Formula, Symmetry, System, Theory, Density of states within about 0.4 eV of the Fermi level [states/eV per atom]
TaNb5C2N4, "P1, No. 1", "V_N[0] center (site 3 of 4), 24 atoms per supercell", DFT (PBEsol), 0.356